Simulation summary

With r²SCAN, we obtain for a (10-10) film of RuCoCu (about 9 Å thick, with Ni for the outermost Cu) (remark: doubtful) a work function Φ of 4.64 eV.